Simulation summary

| crystal | symmetry | system | method | remark | E$_{f}$ [eV] |
|---|---|---|---|---|---|
| AlWTa$_{2}$ | No. 123 | neutral $\mathrm{Ta_{Al}}$ center, 32-atom cell, from the pure elements | HSE | doubtful: it includes the strain energy of another functional's geometry | 0.54 |